(-111) face of β-ZrF4, reaction Zr(C2H5)4* → Zr vacancy + Zr(C2H5)4(g) at a top Zr atom (originally bonded to 6 F), surface unit cell of 1.80 nm² by RPBE//r2SCAN+rVV10 (remark: not checked against measurements) -> desorption energy of the volatile etch product -0.46 eV
fluorinated monoclinic ZrO2(-111), with 18.0 F per nm², reaction ZrBr3* + F* → Zr vacancy + ZrFBr3(g) at a top Zr atom (originally bonded to 6 F; already out on the surface, 6.4 Å from its lattice site), in a rebuilt form of the surface, 1.33 nm² cell by rev-vdW-DF2//r2SCAN+rVV10 (remark: not checked against measurements; the surface has many rebuilt forms, and lower ones may exist; the surface is metastable, as it has a lower form) -> desorption energy of the volatile etch product 2.09 eV
(111) BaF2, reaction BaH* + F* → Ba vacancy + BaHF(g) at a top Ba atom (originally bonded to 7 F), surface unit cell of 1.48 nm² by rev-vdW-DF2//r2SCAN+rVV10 (remark: not checked against measurements) -> desorption energy of the volatile etch product 5.41 eV
α-AlF3(01-12) with one extra AlF3 formula unit, reaction Al(NH2)2* + F* → AlF(NH2)2(g) at the added Al atom (originally bonded to 5 F), surface unit cell of 1.92 nm² by rev-vdW-DF2//r2SCAN+rVV10 (remark: not checked against measurements) -> desorption energy of the volatile etch product 4.01 eV
(10-14) MgCl2, reaction Mg(OH)2* → Mg vacancy + Mg(OH)2(g) at a top Mg atom (originally bonded to 5 Cl), surface unit cell of 1.56 nm² by HSE06-D3(BJ)//r2SCAN+rVV10 (remark: not checked against measurements) -> desorption energy of the volatile etch product 4.92 eV